Crystal & Symmetry & System & Functional & Remark & Result \\
\hline
SiH2 on OH/H-terminated Si(100)-(2×1), one of each per dimer, with the OH groups all on one side of the dimer row & - & adsorbed without dissociation, 0.85/nm² & HSE06-D3//r2SCAN+rVV10 & not checked against measurements; at best metastable, as a reacted form is lower in r2SCAN+rVV10 & electronic adsorption energy ΔE_ads, exothermic negative -1.60 eV \\
monoclinic tetraboron carbide (B4C) & Cm, No. 8 & Al interstitial, μ_i = μ_i(pure element) for every species & rev-vdW-DF2 with HSE06 band edges & a lower state may be missing; not checked against measurements & formation energy ΔE_f with the Fermi level at the center of the bandgap 5.56 eV; favoured charge state with the Fermi energy at the middle of the band gap 1 e \\
a-MoO3 surface (4.1 OH nm⁻²) representing the native oxide of molybdenum & - & reaction O-H* + Hf(NMe2)4 → O-Hf(NMe2)3* + HNMe2 (Hf(NMe2)4 = tetrakis(dimethylamido)hafnium) at a full inhibitor layer of (dimethylamino)trimethylsilane (bound by SiMe3(NMe2) + H* → SiC3H9* + C2H7N; 2.7 per nm²), lateral cell area 1.46 nm², under 10 Pa of gas & transition-state theory on HSE06-D3(BJ)//r2SCAN+rVV10 & not checked against measurements; a surface atom is drawn up, over an unknown barrier; from a constrained structure, not a true saddle; its electronic state is in doubt; may be too low, as electrons probably enter the slab's coarsely sampled conduction band; one patch of a glass that a learned potential made; the top may be a constrained point on the way into the layer; with estimated vibrations & Arrhenius activation energy of the reaction from the adsorbed state at 250 °C 1.11 eV; log k (base 10, k in s⁻¹) for the surface reaction from the adsorbed state at 250 °C 1.1; decadic logarithm of the reverse reaction rate constant, k in s⁻¹, at 250 °C -2.8; lg of the reactive collision probability at the surface at 250 °C -10.7 \\
amorphous InGaZnO4 of low density (5.24 g/cm³) & - & O atom (bonded to 2 Ga and 1 Zn at 1.83 to 1.95 Å), defect-free, quenched sample 4 & LAK on r2SCAN geometries & such values missed their lab check; a learned potential made the glass & ¹⁷O QCC (C_Q) 4.94 MHz \\
Ta3N5 in non-crystalline form & - & one H2O molecule & PBE0-D3(BJ) on r2SCAN+rVV10 geometries & not checked against measurements; a learned potential made the glass; for the intact gas, which may also react with the glass & median over 5 cells of the minimum solution energy (relative to the free gas, negative if bound) -0.53 eV \\
cubic copper (Cu) & Fm-3m, No. 225 & decohesion at a (111) layer of cadmium atoms substituting for copper, 1 Cd per 4 primitive in-plane unit cells (planar density 4.52 × 10¹⁴ cm⁻²), electrically neutral cell, fracture plane between layers initially 2.06 Å apart & r2SCAN meta-GGA & - & unrelaxed cleavage energy at full separation 2.668 J/m^2 \\
cubic elemental rhodium (Rh) & Fm-3m, No. 225 & Ag_Rh at the (111) intrinsic stacking fault & RPBE on r2SCAN geometries & not checked against measurements & E_seg at the site nearest the fault plane, negative for binding -0.095 eV \\
a-In–Ga–Zn–O with cation ratio In:Ga:Zn = 10:1:1 & - & O atom (bonded to 3 In and 1 Zn at 1.95 to 2.30 Å), no defects, quench #1 & LAK on r2SCAN geometries & such values missed their lab check; a learned potential made the glass & ¹⁷O QCC (C_Q) 2.11 MHz \\
cubic ruthenium monoaluminide (RuAl) & Pm-3m, No. 221 & Ag-on-Ru substitution & LAK + defect scattering theory & not checked against measurements & dρ_0/dc (c → 0) 3.85 μΩ cm per at.% \\
gas-phase reaction H2O + cyclo[OSiH2OSiH2] → HOSiH2OSiH2OH & - & second reactant: a molecular model of a siloxane ring of two Si; surface modeled: silica & ωB97M-V//ωB97X-D3(BJ) & not checked against measurements & activation enthalpy at 298 K relative to the separated reactants on the singlet surface 42.5 kJ/mol \\
amorphous indium zinc oxide with an atomic In:Zn ratio of 1:3 & - & O atom (bonded to 2 In and 2 Zn; 3.05 Å from the defect) (the higher in coupling of 2 such) at an O vacancy holding one H (charge +1; as H on metal; the missing O was bonded to 1 In and 3 Zn; nearest metals Zn at 2.0 Å, Zn at 2.0 Å, In at 2.4 Å, Zn at 2.4 Å and Zn at 3.2 Å) & LAK on r2SCAN geometries & such values missed their lab check; a learned potential made the glass & ¹⁷O QCC (C_Q) 1.52 MHz \\
3C-carborundum & - & Ti-on-C substitution, 1×10²⁰ cm⁻³ defects in the +2 charge state, Ti displaced on relaxation into an interstitial–vacancy-like pair, without phonon–carrier scattering & r2SCAN + T-matrix and Boltzmann transport & this method missed its lab check on dopants that give free carriers; the defect's scattering is probably a little low; may not be converged in the phonon mesh & κ_lat at 300 K with boundary scattering (L = 20 nm) 24.3 W/(m K); κ_lat at 300 K with boundary scattering (L = 100 nm) 45.6 W/(m K); κ_lat at 300 K with boundary scattering (L = 1000 nm) 76.4 W/(m K) \\
(CH3)3CNH* → (CH3)3CN* + H* on the Mo/N-terminated β-Mo2N(001) surface & - & - & harmonic transition-state theory on r2SCAN+rVV10//rev-vdW-DF2 & the same calculation in rev-vdW-DF2 missed its lab check on barriers & log10(k_1/s⁻¹), forward step, T = 200 °C 3.9; log10(k_1/s⁻¹), forward step, T = 300 °C 5.6; log10(k_1/s⁻¹), forward step, T = 400 °C 6.8; 300 °C reverse rate constant per site at unit coverages, log10(k/s⁻¹) 1.6 \\
bare Co(0001) & - & surface Co atom (bonded to H and 9 Co, and to B of the adsorbate; level with the adsorbate-free surface's top heavy atom; one of 2 alike) beside reacted B2H6 (split into B2H5 (on Co) and H (on Co)), coverage 1.19 per nm² & PBEsol ΔSCF on r2SCAN+rVV10 geometries & its lab check passed, but had no case like this; its calibration, in a metal, may not carry over; other products may be lower; about the mean of a spin-split line & Co 2p3/2 XPS peak position on a Fermi-referenced binding-energy scale calibrated with one measured line 778.33 eV \\
c-boron nitride & - & Si-H pair (Si_{B}–H_{i}), charge 0, atom: N with 3 B at 1.52 to 1.60 Å and 1 Si at 1.71 Å, 1.7 Å from the defect & r2SCAN meta-GGA & - & net Bader charge on N in the ground state -2.26 e; N Bader charge variation ΔQ with respect to the perfect lattice -0.07 e \\
amorphous SiO2 surface with an OH density of 4.1 nm⁻² & - & tricarbonyl(cycloheptatriene)molybdenum adsorbed on a full inhibitor layer of bis(dimethylamino)dimethylsilane (bound by SiMe2(NMe2)2 + H* → SiC4H12N* + C2H7N; 2.1 per nm²), less one molecule per cell,, 1.45 nm² periodic slab model & r2SCAN+rVV10 & one patch of a glass that a learned potential made; the reference layer relaxed to a lower form; the slab has a lower form & shortest O–H distance between the molecule and an inhibitor (O in the molecule, H in the inhibitor) 2.50 Å; height of the precursor Mo atom above the topmost heavy atom of the undisturbed layer 0.5 Å; sum of the Bader net atomic charges over the adsorbed molecule 0.00 e \\
N on O's site in amorphous In-Zn oxide (In:Zn = 5:1) & - & at an O site originally bonded to Zn at 1.86 Å, Zn at 1.98 Å, In at 2.04 Å, Fermi level at the conduction band minimum, against ½N2 and ½O2 & HISS & a learned potential made the glass; not checked against measurements, and a related check on crystals missed; one site in one model & defect formation energy E^f[X^q] for q = +1 5.30 eV; defect formation energy E^f[X^q] for q = -1 4.62 eV \\
F atom elimination from WF2(OH) upon gas-phase electron capture to leave the WF(OH)⁻ anion & - & - & PBE0-D3(BJ)//ωB97X-D3(BJ) & not checked against measurements; a ground state's spin is unsure & thermochemical threshold at 0 K 4.67 eV \\
the gas-phase dissociative electron attachment e⁻ + IrCl(CO)3 → IrCl(CO)2⁻ + CO & - & - & PBE0-D3(BJ)//ωB97X-D3(BJ) & not checked against measurements & thermochemical threshold at 0 K -0.51 eV \\
MeOH adsorbed on a free monolayer of MoS2 & - & adsorbed without dissociation, 0.72/nm² & r2SCAN+rVV10 & - & shortest nonbonded O···S distance between adsorbate O and surface S 3.22 Å; largest change in carbon-oxygen bond length on adsorption 0.002 Å; largest change in carbon-hydrogen bond length on adsorption 0.001 Å; largest change in oxygen-hydrogen bond length on adsorption 0.001 Å \\
am-In2O3 & - & O atom (bonded to 5 In at 2.25 to 2.44 Å), no defects, quench #3 & r2SCAN meta-GGA & such values missed their lab check; a learned potential made the glass & ¹⁷O QCC (C_Q) 2.70 MHz; asymmetry η_Q of the quadrupole coupling tensor 0.55 \\
reaction Ru(C2H5)Cp(CO)2* + H* → RuCp(CO)2* + C2H6* on Ru(10-15) & - & - & harmonic transition-state theory on rev-vdW-DF2 & this method missed its lab check on barriers; a much lower path may exist & log10(k_f/s⁻¹) at 200 °C, per site at unit coverages -10.5; log10(k_f/s⁻¹) at 300 °C, per site at unit coverages -6.2; log10(k_f/s⁻¹) at 400 °C, per site at unit coverages -3.3; 300 °C reverse rate constant per site at unit coverages, log10(k/s⁻¹) -20.5 \\
TaSi2 & P6222 & off-center F on Ta's site & RPBE + defect scattering theory & not checked against measurements & direction-averaged residual resistivity per atomic percent in the dilute limit 77.1 μΩ cm per at.% \\
polar orthorhombic ZrO2 (space group Pca2_1) with 12.5% of the cations replaced by Y and 12.5% by Nb & - & zero external stress, random alloy modelled by one Zr24Y4Nb4O64 SQS & r2SCAN meta-GGA & not checked against measurements & ⟨ε_∞⟩ 5.08 \\
zinc-blende GeSi & F-43m & Zn on Si's site & r2SCAN meta-GGA & - & number of unpaired electrons (q = 0) 0.0; number of unpaired electrons (q = -1) 1; number of unpaired electrons (q = -2) 0.0; Zn local moment for q = -1 (PAW sphere) 0.06 μB \\
HfCp(NMe2)3 adsorbed on fluorinated β-Ga2O3(010), with 2.9 terminal F and 8.7 bridging F per nm² & - & coverage 0.73 per nm², intact & RPBE-D3//r2SCAN+rVV10 & not checked against measurements; the surface is metastable, as it has a lower form & electronic adsorption energy ΔE_ads, exothermic negative -2.49 eV \\
Ir(111) with one fcc-bound O atom per four top-layer Ir atoms (2×2 periodicity) & - & C atom (in C9H15Pt; bonded to 3 H and Pt; 5.4 Å above the adsorbate-free surface's top heavy atom) of the adsorbed product of the step Pt(MeCp)Me3 → C9H15Pt* + H* (Pt(MeCp)Me3 dissociates at a C-H bond of the ring's methyl), at a coverage of 0.98/nm² & PBEsol ΔSCF on r2SCAN+rVV10 geometries & not checked against measurements; the product may have lower forms; a charge-transfer final state, so the main line may lie higher & ΔE_B(C 1s) relative to C bound to 3 H and Pt in Pt(MeCp)Me3 vapor, vacuum-referenced by adding the adsorbate-free surface's work function 0.46 eV \\
a-Si3N4 with 4.3 NH2/nm² and 4.3 NH/nm² & - & reaction C3H7Cl2Si* + H2O → C3H8Cl2OSi + H* at a full inhibitor layer of trichloro(propyl)silane (bound by Si(nPr)Cl3 + H* → SiC3H7Cl2* + HCl; 2.6 per nm²), 1.16 nm² periodic slab model & r2SCAN+rVV10 & its edge-sharing tetrahedra may be unusually reactive; one patch of a glass that a learned potential made; the slab has a lower form & d_H-N (new bond, product state) 1.01 Å \\
amorphous gallium zinc oxide with an atomic Ga:Zn ratio of 1:2 & - & O atom (neighbours Ga at 1.83 Å (which has 3 O), Zn at 1.95 Å (4 O), Zn at 2.01 Å (4 O); 3.25 Å from the defect) at an O vacancy (charge +1; the missing O was bonded to 1 Ga and 3 Zn; nearest metals Ga at 1.7 Å, Zn at 1.8 Å, Zn at 2.6 Å, Zn at 2.6 Å and Zn at 3.5 Å) & HSE06 on r2SCAN geometries & a learned potential made the glass; this form is never the stable one in HSE06 & s-projected atomic spin population (PAW sphere) 0.005 electrons; p spin population ρ_p inside the atom's PAW sphere 0.059 electrons \\
sapphire (aluminum(III) oxide) & - & C-on-O substitution, charge -2, atom: C with 5 Al at 1.88 to 2.00 Å, part of the defect & r2SCAN ΔSCF & such values missed their lab check & C 1s initial-state CLS vs. C_Al (q = +1) -12.30 eV \\
transition state for the protolysis reaction MoCl4 + CH3CH(CH3)OH → Mo(CH3CH(CH3)O)Cl3 + HCl in the gas phase & - & triplet PES & ωB97X-D3(BJ) & - & d(H–Cl) of the forming bond 1.46 Å; Mayer's bond order for the nascent hydrogen-chlorine bond 0.63 \\
pristine NiAl(110) & - & In atom (bonded to 3 Cl, and to Ni of the surface) of intact adsorbed InCl3, at a coverage of 1.08/nm² & PBEsol ΔSCF on r2SCAN+rVV10 geometries & not checked against measurements & ΔE_B(In 3d5/2) relative to In bound to 3 Cl in InCl3(g), with the adsorbate-free work function φ added to the Fermi-referenced E_B -3.98 eV \\